DFT results

At the B2GP-PLYP-D3(BJ)//ωB97X-D3(BJ) level, gas-phase Rh(CO)(PH₃) fragmentation yielding Rh(PH₃) and CO (remark: not checked against measurements) shows a bond dissociation energy at 0 K of 1.87 eV.

According to B2GP-PLYP-D3(BJ)//ωB97X-D3(BJ), the gas-phase dissociation CMe2 → CMe + CH3 (remark: not checked against measurements; a ground state's spin is unsure) has a bond dissociation energy at 0 K of 3.43 eV.

At the CCSD(T)//ωB97X-D3(BJ) level, WO₂Br → WOBr + O (gas phase) (remark: not checked against measurements; some of this molecule's thresholds have a large triples correction) shows a bond dissociation energy at 0 K of 7.11 eV.

At the PBE0-D3(BJ)//ωB97X-D3(BJ) level, the gas-phase dissociation MgH(NEtMe) → Mg(NEtMe) + H (remark: not checked against measurements) shows a bond dissociation energy at 0 K of 2.80 eV.

At the ωB97M-V//ωB97X-D3(BJ) level, gas-phase InH₂(NH₃) fragmentation yielding InH₂ and NH₃ (remark: not checked against measurements) shows a bond dissociation energy at 0 K of 0.58 eV.

According to CCSD(T)//ωB97X-D3(BJ), the gas-phase dissociation cyclopentanone → C5H7O (SMILES O=C1[CH]CCC1) + H (remark: not checked against measurements) has a bond dissociation energy at 0 K of 3.91 eV.

According to r2SCAN-D4//ωB97X-D3(BJ), the gas-phase dissociation Et2S → CH3CH2SCH2 + CH3 (parent molecule: diethyl sulfide) (remark: not checked against measurements) has a bond dissociation energy at 0 K of 3.07 eV.

At the B2GP-PLYP-D3(BJ)//ωB97X-D3(BJ) level, the gas-phase dissociation MePO3H2 → PO(OH)2 + CH3 (parent molecule: methylphosphonic acid) (remark: not checked against measurements) shows a bond dissociation energy at 0 K of 3.88 eV.